- monoclinic hafnium(IV) oxide (space group P2_1/c, no. 14), F on the O site neighboring Si on the Hf site (F_O–Si_Hf), charge state -1, at the O site coordinated by 4 Hf at 2.14–2.25 Å: DFT (r2SCAN) (remark: such values missed their lab check, which had only other elements; the frozen core may make Hf's shifts 10 to 20% too large) initial-state Hf 4f core-level binding-energy shift relative to the perfect crystal, averaged over 2 atoms 2.9 Å from the defect center -0.07 eV, initial-state shift in Hf 4f core-electron binding energy (ΔCEBE) from its perfect-crystal value, for a single atom 3.1 Å from the defect center -0.11 eV, initial-state shift in Hf 4f core-electron binding energy (ΔCEBE) from its perfect-crystal value, for a single atom 3.8 Å from the defect center -0.39 eV, initial-state Hf 4f core-level binding-energy shift relative to the perfect crystal (single atom 3.9 Å from the defect center, lower value of the 2 inequivalent sites at that distance) -0.33 eV, initial-state Hf 4f core-level binding energy shift relative to the pristine crystal for an atom 3.9 Å from the defect center (higher value of 2 inequivalent site types at that distance) -0.13 eV, initial-state shift in Hf 4f core-electron binding energy (ΔCEBE) from its perfect-crystal value, for a single atom 4.1 Å from the defect center -0.36 eV